First-principles data

Co₃Ru₃Ge₂Si in P-62m, No. 189
functional: optB88-vdW
remark: doubtful: it includes the strain energy of another functional's geometry
energy relative to the composition-weighted average of Ru₆Ge₂Si and Co₆Ge₂Si in their P-62m forms: 10.38 meV atom⁻¹